First-principles data

With DFT-HSE06, we obtain for a Si dangling bond (backed by three Si, a centre of the Pb family) with As in place of the Si near the interface of structural model 3 of the Si(001)/SiO₂ interface (in the silicon, 0.9 Å away from interface 1) (remark: one site in one model; shallow levels aren't counted) a q for all E_F within the Si band gap of 0.00 e. With DFT-r2SCAN, we obtain for a Si dangling bond (backed by three Si) with added F near the interface of HfO2/SiO2 on Si(001) (at a depth of 0.6 Å in Si, measured from interface 1 between its upper (001) face and SiO₂) (remark: one site in one model; shallow levels aren't counted; a lower structure may be missing) a q for all E_F within the Si band gap of 0.00 e.